Calculated properties

formula & system & method & remark & net growth per cycle (GPC) of Ir at 300 °C [atoms/nm²] \\
\hline
thermal ALD of Ir on Ir(111) from Ir(hfac)(CO)2, then NH3 & doses: 10 Pa for 2 s then 100 Pa for 10 s, with 5 s purges, hfac: hexafluoroacetylacetonate & a mean-field microkinetic model on rev-vdW-DF2 (worse than guessing on published processes) & this model missed its lab check; the model has no sink for the precursor's carbon, so any that stays limits growth; self-limited growth, with solid C favoured & 2.7 \\